Calculated properties

VPt12In3 (P4/mmm)
functional: r2SCAN
volume magnetization μ_0M: 0.039 T
spin polarization at E_F: 9 %

Cu2Si (P-62m)
functional: r2SCAN
ε_2 at 3 eV excluding the intraband (Drude) term: 18
ε_2 at 5 eV excluding the intraband (Drude) term: 7.5